Computed values

Zn3PI3 [Pm]
functional: DFT (PBEsol)
E_form: -0.6 eV per atom

CaZnCu [P4/nmm]
functional: TM
remark: doubtful: it includes the strain energy of another functional's geometry
E_form: -0.1 eV per atom

ordered In0.75Ga0.25Se0.25S0.75 [Pm]
functional: r2SCAN meta-GGA
E_form: -0.7 eV per atom